{"formula": "TaZr on amorphous HfO2", "xc": "r²SCAN with HSE06 band edges", "remark": "a learned potential made the glass; doubtful", "p-type Schottky barrier [eV]": 4.314}
{"formula": "Al0.6Si0.4O1.7/GaN interface", "xc": "r²SCAN with hybrid band edges", "remark": "a learned potential made the glass", "valence band offset (VBO, hole barrier) [eV]": 1.606}
{"formula": "ScZn/Al2O3 interface", "xc": "r²SCAN with HSE06 band edges", "remark": "a learned potential made the glass; doubtful", "p-type Schottky barrier [eV]": 4.758}
{"formula": "Ca0.9La0.1O1.05/GaN interface", "xc": "r²SCAN with hybrid band edges", "remark": "a learned potential made the glass", "valence band offset (VBO, hole barrier) [eV]": 0.362}